Calculated properties

r²SCAN gives an O atom (bonded to 1 Ga and 2 Zn; 2.75 Å from the defect) at interstitial H (charge -1; as a hydroxyl; nearest metals Ga at 2.4 Å, In at 2.4 Å, Zn at 2.4 Å, In at 2.7 Å and Ga at 3.4 Å) in a-InGaZnO4 obtained at a quenching rate of 3 K ps⁻¹ (remark: such values missed their lab check; a learned potential made the glass; metals trap two of the electrons, and in HSE06 such forms are almost never as stable as charge +1; includes a lasting rearrangement of the glass) a ¹⁷O C_Q of 4.73 MHz and an EFG asymmetry parameter η of 0.78.